Computed values

- substitutional C at the Si site near the interface between SiO<sub>2</sub> and the polar faces of 4H-SiC, a-SiO<sub>2</sub>/4H-SiC(000-1) C-face, interface 2, 2.3 Å into the a-SiO<sub>2</sub>, site bonded to 4 O: DFT (r2SCAN) (remark: one site in one model; one charge is only metastable; includes a wider rearrangement of the stack; the same calculation in HSE06 missed its lab check) transition level above valence band of 4H-SiC (+1/0) -0.40 eV
- carbon interstitial (C_i) in the vicinity of the Al<sub>2</sub>O<sub>3</sub>–4H-SiC(0001) interface, 1.1 Å into amorphous Al<sub>2</sub>O<sub>3</sub> from interface 1 (Si face, (0001), of 4H-SiC), bonded to 1 Al + 2 O at charge +2 and to 3 Al + 1 O at charge -2: hybrid DFT (HSE06) (remark: one site in one model; includes a wider rearrangement of the stack; this method missed its lab check) transition level above valence band of 4H-SiC (+2/+1) 1.34 eV, transition level below conduction band of 4H-SiC (+2/+1) 1.79 eV, transition level above valence band of amorphous Al2O3 (+2/+1) 3.05 eV, transition level below conduction band of amorphous Al2O3 (+2/+1) 2.38 eV, transition level above valence band of 4H-SiC (+1/0) 1.58 eV, transition level below conduction band of 4H-SiC (+1/0) 1.56 eV